Simulation summary

r2SCAN meta-GGA gives the (100) ZrWGe surface (space group No. 62) (14.0 Å thick) a density of electronic states g(E) within roughly 0.2 eV on either side of the Fermi level of 0.530 states/eV per atom.